Relaxed structures from a DFT study of Te on Sb's site at the Sb core of the 30° Shockley partial in AlSb (F-43m)

They can include metastable forms and reference structures, such as a clean host or a free molecule. Learned potentials proposed many of the starting structures, and made any amorphous part.

The defect in the dipole's cell (Al288Sb287Te, charge -3), relaxed in r2SCAN:
576
Lattice="23.3494 -21.4254 1.0394 22.1577 21.4254 -0.9375 0 0 17.4789" pbc="T T T"
Sb 13.63 10.258 -0.386
Al 16.168 11.134 -0.255
Al 31.307 11.184 -0.343
Sb 18.74 6.675 -0.205
Sb 26.325 6.672 -0.179
Al 21.266 7.557 -0.173
Al 28.838 7.571 -0.241
Sb 21.241 10.234 -0.187
Sb 28.807 10.243 -0.247
Al 23.766 11.125 -0.184
Sb 16.188 13.815 -0.228
Al 18.727 14.696 -0.152
Al 26.293 14.698 -0.183
Al 18.799 3.996 -0.135
Al 26.395 3.999 -0.119
Sb 23.77 13.799 -0.145
Sb 18.785 17.372 -0.059
Sb 26.325 17.367 -0.094
Al 21.324 18.276 -0.029
Sb 13.968 -0.467 0.057
Al 14.095 -3.133 0.24
Al 29.271 -3.128 0.257
Sb 31.916 -7.579 0.434
Al 11.654 -6.706 0.424
Sb 11.609 -4.054 0.372
Sb 34.463 -3.917 0.42
Al 34.446 -6.624 0.532
Sb 9.139 -7.586 0.627
Al 6.679 -3.121 0.781
Al 37.023 -3.068 0.914
Al 4.358 0.473 1.036
Sb 6.803 -0.466 1.102
Sb 44.864 -0.469 1.186
Al 42.379 0.445 1.241
Sb 37.188 -0.406 1.369
Sb 4.669 3.134 1.363
Al 7.268 3.966 1.551
Al 37.583 4.084 1.616
Sb 7.272 6.658 1.576
Sb 37.626 6.746 1.648
Al 9.82 7.531 1.739
Sb 35.075 3.261 1.807
Al 32.593 7.637 1.795
Sb 32.575 10.295 1.814
Al 12.353 11.166 1.775
Sb 12.472 3.086 1.886
Sb 14.931 6.683 1.887
Sb 30.104 6.684 1.935
Sb 17.442 10.246 1.943
Al 27.546 11.132 1.948
Al 14.988 3.999 1.979
Al 30.165 4.007 2.003
Sb 22.541 6.669 2.019
Al 17.461 7.566 1.969
Al 25.059 7.56 2.007
Sb 25.028 10.233 1.996
Al 19.974 11.129 1.996
Sb 19.987 13.807 2.034
Sb 27.54 13.799 1.986
Sb 32.74 -0.458 2.119
Sb 20.091 3.11 2.068
Sb 27.661 3.104 2.07
Al 22.608 3.994 2.081
Al 22.517 14.7 2.051
Sb 22.567 17.375 2.143
Al 25.097 18.289 2.114
Sb 10.284 -0.497 2.157
Sb 17.744 -0.454 2.207
Sb 25.307 -0.47 2.219
Al 12.741 0.431 2.249
Al 20.241 0.436 2.205
Al 27.814 0.43 2.182
Sb 20.405 -18.301 2.403
Al 22.935 -17.405 2.382
Al 22.997 -6.699 2.448
Sb 15.37 -4.027 2.421
Sb 22.934 -4.025 2.367
Al 17.867 -3.126 2.358
Al 25.454 -3.143 2.381
Sb 23.006 -14.727 2.455
Al 17.982 -13.804 2.503
Al 25.544 -13.85 2.479
Sb 25.561 -11.168 2.497
Sb 17.984 -11.134 2.519
Al 20.503 -10.253 2.482
Sb 20.476 -7.58 2.451
Sb 28.083 -7.611 2.515
Al 15.423 -6.693 2.498
Sb 30.566 -4.024 2.484
Al 33.09 -3.083 2.535
Al 12.941 -10.261 2.617
Al 28.1 -10.296 2.564
Sb 12.919 -7.604 2.592
Al 30.611 -6.704 2.593
Al 10.371 -3.144 2.564
Al 35.051 0.721 2.617
Sb 33.179 -11.191 2.715
Sb 35.719 -7.56 2.75
Al 7.895 -6.713 2.846
Sb 7.889 -4.059 2.93
Al 38.267 -6.703 2.986
Sb 38.321 -4.023 3.075
Al 40.885 -3.147 3.176
Sb 3.091 -0.453 3.209
Al 0.601 0.446 3.296
Sb 41.137 -0.476 3.408
Al 8.112 0.341 3.429
Al 38.645 0.399 3.508
Sb 8.51 3.024 3.747
Sb 38.805 3.1 3.75
Al 36.37 7.638 3.846
Al 11.091 3.876 4.018
Al 33.874 4.189 4.002
Sb 11.087 6.595 3.953
Sb 33.836 6.828 3.987
Al 13.615 7.541 4.047
Sb 13.619 10.242 3.985
Al 31.319 11.158 4.025
Al 28.841 7.574 4.125
Sb 28.809 10.242 4.121
Al 16.157 11.131 4.116
Sb 16.177 13.817 4.145
Sb 16.289 3.109 4.191
Sb 31.433 3.108 4.174
Al 18.807 3.998 4.239
Al 26.392 3.995 4.249
Sb 18.743 6.676 4.167
Sb 26.329 6.669 4.189
Al 21.268 7.559 4.198
Sb 21.243 10.234 4.182
Al 23.767 11.127 4.185
Sb 23.772 13.8 4.224
Al 18.718 14.697 4.222
Al 26.293 14.704 4.186
Al 31.523 0.41 4.328
Sb 23.883 3.1 4.276
Sb 18.773 17.374 4.323
Sb 26.332 17.373 4.272
Al 21.314 18.278 4.343
Sb 21.523 -0.459 4.401
Sb 29.026 -0.468 4.41
Al 16.478 0.434 4.38
Al 24.029 0.426 4.391
Al 21.653 -3.132 4.537
Sb 14 -0.466 4.453
Sb 24.185 -18.3 4.559
Al 19.152 -17.403 4.604
Al 26.74 -17.411 4.591
Al 21.747 -13.833 4.646
Sb 24.269 -7.597 4.644
Al 19.205 -6.688 4.632
Sb 19.142 -4.017 4.552
Sb 26.738 -4.041 4.591
Al 14.096 -3.138 4.599
Al 29.259 -3.133 4.634
Sb 19.224 -14.723 4.673
Sb 26.804 -14.729 4.672
Sb 21.762 -11.155 4.666
Al 24.291 -10.274 4.677
Al 16.723 -10.242 4.71
Sb 16.693 -7.576 4.682
Al 26.799 -6.719 4.684
Al 29.357 -13.87 4.789
Sb 29.376 -11.176 4.772
Sb 14.208 -11.129 4.792
Sb 31.92 -7.571 4.805
Al 11.664 -6.715 4.785
Sb 11.615 -4.065 4.75
Sb 34.48 -3.913 4.785
Al 31.912 -10.271 4.876
Al 34.452 -6.621 4.9
Sb 9.152 -7.611 5
Al 6.687 -3.108 5.165
Al 35.107 0.723 5.232
Al 37.061 -3.101 5.263
Al 4.341 0.44 5.43
Sb 6.796 -0.468 5.585
Sb 44.824 -0.464 5.567
Al 42.328 0.444 5.641
Sb 37.415 -0.473 5.717
Sb 4.643 3.111 5.736
Al 7.238 3.922 5.917
Al 37.609 4.089 5.95
Sb 7.268 6.626 5.947
Sb 37.634 6.75 6.007
Sb 35.118 3.24 6.131
Al 9.811 7.518 6.106
Al 12.348 11.16 6.145
Al 32.589 7.642 6.201
Sb 32.576 10.296 6.203
Sb 10.271 -0.603 6.273
Sb 12.446 3.029 6.251
Al 14.957 3.976 6.341
Al 30.155 4.011 6.34
Sb 14.919 6.664 6.253
Sb 30.099 6.686 6.304
Al 17.449 7.555 6.336
Sb 17.436 10.236 6.309
Al 27.546 11.127 6.317
Sb 20.095 3.108 6.441
Sb 27.654 3.103 6.439
Sb 22.542 6.667 6.389
Al 25.06 7.558 6.374
Sb 25.027 10.23 6.365
Al 19.969 11.12 6.364
Sb 19.984 13.797 6.4
Sb 27.54 13.793 6.352
Al 22.513 14.693 6.417
Sb 32.958 -0.395 6.474
Al 22.611 3.992 6.453
Sb 22.562 17.367 6.507
Al 25.09 18.278 6.476
Sb 17.754 -0.455 6.583
Sb 25.278 -0.475 6.602
Al 12.669 0.353 6.629
Al 20.251 0.435 6.575
Al 27.773 0.429 6.578
Sb 22.929 -4.029 6.738
Al 17.866 -3.127 6.728
Sb 20.392 -18.301 6.777
Al 22.925 -17.403 6.752
Sb 23.002 -14.724 6.827
Sb 20.474 -7.581 6.822
Al 22.995 -6.703 6.82
Sb 15.368 -4.025 6.79
Al 25.448 -3.147 6.754
Al 17.988 -13.801 6.869
Al 25.538 -13.839 6.855
Sb 25.561 -11.158 6.871
Sb 17.985 -11.132 6.888
Al 20.505 -10.253 6.852
Al 28.1 -10.282 6.942
Sb 28.091 -7.596 6.889
Al 15.424 -6.691 6.869
Sb 30.591 -4 6.851
Al 33.121 -3.046 6.894
Al 12.942 -10.261 6.99
Sb 12.922 -7.606 6.963
Al 30.623 -6.686 6.964
Al 10.402 -3.125 6.97
Sb 33.175 -11.202 7.083
Sb 35.712 -7.564 7.123
Al 7.895 -6.72 7.209
Sb 7.913 -4.073 7.294
Al 38.258 -6.703 7.366
Sb 38.3 -4.019 7.471
Al 40.859 -3.137 7.554
Sb 3.054 -0.466 7.582
Al 0.585 0.449 7.66
Sb 41.041 -0.458 7.818
Al 8.358 0.283 7.849
Al 38.542 0.478 7.961
Sb 8.532 2.997 8.11
Sb 38.786 3.154 8.134
Al 36.373 7.618 8.213
Al 33.87 4.063 8.346
Sb 11.089 6.595 8.319
Sb 33.86 6.732 8.348
Al 11.092 3.88 8.376
Al 13.615 7.538 8.414
Sb 13.618 10.238 8.353
Al 31.311 11.167 8.397
Sb 31.396 3.133 8.534
Sb 18.737 6.672 8.535
Al 28.837 7.566 8.498
Sb 28.807 10.236 8.491
Al 16.156 11.122 8.484
Sb 16.18 13.805 8.511
Al 31.603 0.469 8.617
Sb 16.276 3.103 8.554
Sb 23.886 3.099 8.649
Al 18.796 3.994 8.606
Al 26.395 3.996 8.621
Sb 26.325 6.669 8.56
Al 21.263 7.555 8.567
Sb 21.238 10.231 8.552
Al 23.763 11.121 8.554
Sb 23.766 13.795 8.592
Al 18.719 14.69 8.586
Al 26.289 14.693 8.551
Sb 26.323 17.36 8.635
Sb 29.097 -0.459 8.746
Sb 18.775 17.366 8.679
Al 21.312 18.272 8.704
Sb 13.996 -0.474 8.822
Sb 21.514 -0.462 8.78
Al 16.472 0.429 8.753
Al 24.016 0.425 8.772
Sb 24.177 -18.3 8.928
Sb 19.138 -4.02 8.924
Al 21.648 -3.135 8.909
Al 19.153 -17.395 8.981
Al 26.729 -17.413 8.956
Sb 19.221 -14.716 9.046
Sb 26.801 -14.733 9.042
Al 21.747 -13.83 9.02
Sb 21.763 -11.152 9.038
Sb 24.272 -7.594 9.016
Al 19.201 -6.692 9.003
Sb 26.745 -4.035 8.96
Al 14.101 -3.141 8.978
Al 29.27 -3.128 8.998
Sb 29.376 -11.188 9.141
Al 24.293 -10.272 9.052
Al 16.717 -10.25 9.08
Sb 16.688 -7.582 9.053
Al 26.803 -6.715 9.057
Sb 11.633 -4.095 9.133
Al 29.357 -13.884 9.155
Sb 14.204 -11.144 9.164
Al 31.91 -10.279 9.244
Sb 31.916 -7.578 9.176
Al 11.67 -6.734 9.164
Sb 34.463 -3.917 9.16
Al 34.445 -6.624 9.273
Sb 9.151 -7.61 9.366
Al 6.682 -3.14 9.511
Al 37.023 -3.068 9.653
Al 4.313 0.444 9.779
Sb 6.767 -0.484 9.861
Sb 44.835 -0.472 9.924
Al 42.358 0.447 9.982
Sb 37.189 -0.406 10.107
Sb 4.639 3.107 10.098
Al 7.24 3.904 10.271
Sb 7.27 6.61 10.315
Al 37.582 4.086 10.356
Sb 37.625 6.748 10.389
Sb 35.075 3.261 10.548
Al 9.812 7.508 10.474
Al 32.595 7.633 10.537
Al 12.347 11.154 10.514
Sb 10.247 -0.603 10.627
Sb 12.442 3.028 10.614
Sb 14.916 6.66 10.622
Sb 32.577 10.29 10.558
Al 14.954 3.971 10.71
Al 30.165 4.007 10.743
Sb 30.104 6.682 10.675
Al 17.446 7.552 10.706
Al 25.057 7.556 10.745
Sb 17.432 10.234 10.681
Sb 25.025 10.227 10.734
Al 19.965 11.119 10.735
Al 27.543 11.122 10.685
Sb 27.535 13.788 10.719
Sb 20.09 3.107 10.807
Sb 27.661 3.103 10.81
Al 22.606 3.991 10.82
Sb 22.539 6.666 10.757
Sb 19.976 13.797 10.772
Al 22.506 14.688 10.786
Al 25.071 18.264 10.832
Sb 32.74 -0.458 10.859
Al 20.243 0.434 10.95
Al 27.813 0.43 10.922
Sb 22.545 17.362 10.877
Sb 17.747 -0.456 10.958
Sb 25.306 -0.469 10.96
Al 12.657 0.354 10.984
Sb 20.401 -18.3 11.146
Al 22.931 -17.403 11.125
Sb 22.932 -4.025 11.107
Al 17.866 -3.128 11.102
Al 25.452 -3.142 11.122
Sb 23.005 -14.726 11.199
Al 25.544 -13.852 11.231
Al 17.981 -13.803 11.243
Sb 25.561 -11.17 11.245
Al 20.502 -10.253 11.223
Sb 20.474 -7.58 11.192
Al 15.423 -6.693 11.242
Al 22.995 -6.699 11.189
Sb 15.37 -4.028 11.167
Sb 30.565 -4.025 11.225
Sb 17.982 -11.133 11.26
Al 28.102 -10.306 11.318
Sb 12.922 -7.61 11.345
Sb 28.084 -7.618 11.262
Al 30.61 -6.706 11.335
Al 10.4 -3.133 11.317
Al 33.089 -3.084 11.275
Al 12.942 -10.265 11.363
Al 35.051 0.721 11.357
Sb 33.174 -11.209 11.453
Sb 35.715 -7.568 11.49
Al 7.894 -6.741 11.576
Sb 7.915 -4.094 11.638
Al 38.263 -6.709 11.726
Sb 38.317 -4.028 11.815
Al 40.88 -3.15 11.915
Sb 3.024 -0.479 11.93
Al 0.553 0.447 12.037
Al 8.243 0.278 12.074
Sb 41.13 -0.479 12.154
Al 38.64 0.398 12.252
Sb 8.514 2.958 12.478
Sb 38.803 3.1 12.49
Al 36.37 7.639 12.589
Al 11.092 3.851 12.75
Al 33.874 4.189 12.743
Sb 11.081 6.574 12.688
Sb 33.835 6.828 12.73
Sb 13.615 10.231 12.723
Al 13.609 7.529 12.783
Al 31.318 11.155 12.767
Sb 16.278 3.104 12.922
Sb 31.433 3.108 12.915
Sb 18.738 6.67 12.903
Sb 26.329 6.669 12.928
Al 21.263 7.553 12.936
Al 28.841 7.573 12.865
Sb 21.237 10.228 12.92
Sb 28.808 10.241 12.861
Al 16.152 11.124 12.855
Al 23.761 11.117 12.923
Sb 16.173 13.812 12.885
Al 26.282 14.677 12.92
Sb 23.883 3.1 13.016
Al 18.798 3.993 12.974
Al 26.391 3.994 12.989
Sb 23.76 13.788 12.96
Al 18.715 14.692 12.962
Sb 26.285 17.346 13.001
Sb 21.524 -0.459 13.145
Al 16.458 0.431 13.121
Al 24.03 0.427 13.132
Al 31.522 0.411 13.068
Sb 18.768 17.369 13.063
Al 21.309 18.272 13.083
Sb 13.976 -0.469 13.186
Sb 29.026 -0.468 13.15
Sb 24.183 -18.305 13.303
Al 19.149 -17.403 13.346
Al 26.748 -17.435 13.338
Sb 19.142 -4.017 13.296
Sb 26.737 -4.041 13.33
Al 14.092 -3.136 13.345
Al 21.652 -3.131 13.279
Sb 26.808 -14.752 13.421
Sb 19.222 -14.723 13.413
Al 21.745 -13.833 13.388
Sb 21.76 -11.155 13.407
Al 24.289 -10.273 13.419
Sb 16.692 -7.575 13.426
Sb 24.268 -7.596 13.384
Al 19.204 -6.688 13.374
Al 26.798 -6.718 13.424
Al 29.258 -3.133 13.374
Al 29.372 -13.922 13.543
Sb 29.382 -11.215 13.518
Sb 14.208 -11.128 13.539
Al 16.721 -10.241 13.452
Sb 31.918 -7.581 13.544
Al 11.66 -6.716 13.535
Sb 11.614 -4.068 13.504
Sb 34.478 -3.918 13.525
Al 31.91 -10.283 13.614
Al 34.45 -6.627 13.639
Sb 9.149 -7.613 13.742
Al 6.647 -3.224 13.834
Al 37.06 -3.104 14.003
Al 35.106 0.721 13.972
Al 4.293 0.401 14.113
Te 6.739 -0.576 14.159
Sb 44.814 -0.471 14.318
Al 42.321 0.442 14.388
Sb 37.414 -0.476 14.461
Sb 4.676 3.057 14.475
Al 7.294 3.812 14.698
Al 37.608 4.087 14.691
Sb 7.288 6.547 14.706
Sb 37.634 6.747 14.748
Al 9.814 7.505 14.843
Sb 35.117 3.238 14.871
Al 32.589 7.645 14.943
Sb 32.575 10.301 14.947
Al 12.346 11.155 14.882
Sb 12.447 3.035 14.994
Sb 14.921 6.665 14.991
Sb 30.099 6.688 15.045
Sb 17.437 10.236 15.048
Sb 10.155 -0.526 15.065
Al 14.958 3.976 15.076
Al 30.155 4.013 15.08
Sb 22.541 6.668 15.127
Al 17.451 7.555 15.073
Al 25.06 7.558 15.113
Sb 25.027 10.231 15.104
Al 19.97 11.119 15.103
Al 27.546 11.128 15.057
Sb 19.985 13.796 15.14
Sb 27.537 13.796 15.092
Sb 32.957 -0.397 15.213
Sb 20.092 3.109 15.177
Sb 27.654 3.105 15.179
Al 22.609 3.992 15.191
Al 22.514 14.689 15.158
Sb 22.56 17.364 15.247
Al 25.088 18.268 15.227
Sb 17.745 -0.453 15.322
Sb 25.28 -0.473 15.342
Al 12.617 0.347 15.337
Al 20.245 0.436 15.315
Al 27.775 0.43 15.318
Sb 20.392 -18.303 15.518
Al 22.925 -17.406 15.494
Sb 15.365 -4.021 15.535
Sb 22.93 -4.027 15.478
Al 17.864 -3.125 15.471
Al 25.449 -3.145 15.493
Sb 23.001 -14.727 15.567
Al 17.987 -13.801 15.609
Al 25.539 -13.845 15.594
Sb 25.562 -11.163 15.609
Sb 17.985 -11.133 15.628
Al 20.503 -10.252 15.592
Sb 20.475 -7.581 15.562
Sb 28.092 -7.602 15.624
Al 15.422 -6.688 15.613
Al 22.995 -6.701 15.559
Sb 30.591 -4.002 15.589
Al 33.12 -3.048 15.633
Al 12.94 -10.256 15.737
Al 28.102 -10.29 15.674
Sb 12.917 -7.598 15.714
Al 30.623 -6.689 15.701
Al 10.379 -3.082 15.679
Sb 33.173 -11.212 15.82
Sb 35.711 -7.567 15.861
Al 7.887 -6.701 15.94
Sb 7.891 -4.045 16.018
Al 38.258 -6.704 16.106
Sb 38.301 -4.021 16.211
Al 40.862 -3.138 16.296
Sb 3.091 -0.477 16.323
Al 0.609 0.444 16.391
Sb 41.042 -0.46 16.565
Al 38.543 0.476 16.704
Sb 38.787 3.152 16.873
Sb 8.628 2.988 16.955
Al 36.373 7.616 16.953
Al 11.141 3.949 17.126
Al 33.87 4.063 17.086
Sb 11.116 6.644 17.062
Sb 33.86 6.732 17.088
Al 13.64 7.565 17.154
Al 9.045 0.297 17.314
Sb 16.278 3.11 17.292
Sb 31.395 3.132 17.273
Al 31.604 0.469 17.356
Sb 23.886 3.101 17.387
Sb 21.515 -0.461 17.516
Sb 29.098 -0.459 17.485
Al 16.456 0.435 17.485
Al 24.017 0.427 17.511
Al 21.65 -3.133 17.648
Sb 24.189 -18.305 17.664
Al 19.152 -17.396 17.721
Al 26.747 -17.434 17.69
Al 19.203 -6.691 17.742
Sb 19.14 -4.02 17.663
Sb 26.746 -4.034 17.697
Sb 19.221 -14.717 17.784
Sb 26.808 -14.747 17.772
Al 21.746 -13.831 17.758
Sb 21.764 -11.153 17.776
Al 16.718 -10.25 17.82
Al 24.292 -10.271 17.787
Sb 16.69 -7.583 17.792
Sb 24.273 -7.592 17.752
Al 26.803 -6.714 17.79
Al 29.362 -13.891 17.882
Sb 29.378 -11.193 17.871
Sb 14.205 -11.146 17.903
Al 31.911 -10.28 17.98
